{"compound": "MnPuF6", "space_group": "Fm-3m, No. 225", "method": "r²SCAN+U", "energy separation between the spin-up and spin-down valence band maxima [eV]": 3.26, "onset of opposite-spin states above the bottom of the conduction band [eV]": 1.31}
{"compound": "Tl3VF6", "space_group": "R-3m, No. 166", "method": "r²SCAN+U", "energy separation between the spin-up and spin-down valence band maxima [eV]": 2.02, "onset of opposite-spin states above the bottom of the conduction band [eV]": 0.77}